First-principles data

| Formula | Functional | Shortest distance to an W atom at the most stable adsorption site [Å] | Vertical distance above the outermost atom of the clean surface, at the minimum-energy site [Å] | Bader charge in the most favourable adsorption site [e] | abs(μ_spin) on the adatom (Hirshfeld, lowest site) [Bohr magnetons] |
|---|---|---|---|---|---|
| isolated N adatom on W(110) | r2SCAN+rVV10 | 1.95 | 1.13 | -1.35 | 0.00 |